Formula & Symmetry & Functional & Volume [Å³ per atom] \\
\hline
Na2MgSc2S5 & R3m & r2SCAN+rVV10 & 19.6 \\